Computed values

r2SCAN+rVV10 predicts that the 180° domain wall on (010) in polar orthorhombic (Pca21) HfO2 (with the tetragonal pattern reversed and the polar layers in register, which is locally Pbca, strained across the polar axis by 0% along a and +3% along b) (remark: not checked against measurements) has a domain wall formation energy per unit area of -10.9 mJ/m², a barrier to translate the whole wall by one step with each O remaining in its original cation tetrahedron of 610.0 mJ/m², a 0 K critical field E_c for uniform domain wall translation without oxygen leaving its cation tetrahedron of 42 MV/cm, a change of P across the DW, with O remaining inside its cation tetrahedron of 99.9 μC/cm2 and an excess thickness due to the domain wall of -2 pm. HSE06 on r2SCAN+rVV10 geometries predicts that a 180° domain wall of (010) orientation in ZrO2 in its polar orthorhombic Pca2_1 structure (tetragonal motif preserved, 0.5 u.c. polar-layer shift, strains ε_aa = -3% and ε_bb = 0% transverse to the polarization) (remark: not checked against measurements) has a domain wall formation energy per unit area of 233.8 mJ/m² and a barrier to translate the whole wall by one step with each O remaining in its original cation tetrahedron of 30.7 mJ/m².